Computed values

| Formula | System | Method | Remark | Shortest bond from adsorbate C to surface Mo [Å] | Longest C-H bond length within the adsorbate [Å] | C-C bond length within the adsorbate [Å] | C-I bond length within the adsorbate [Å] |
|---|---|---|---|---|---|---|---|
| CH₃CHI adsorbed on the Mo(110) surface precovered with 8.9 × 10^14 Cl atoms/cm² | periodic surface cell of 1.12 square nanometres | rev-vdW-DF2 | the layer rearranges into a higher form than its reference, and a lower one may exist | 2.25 | 1.10 | 1.52 | 2.24 |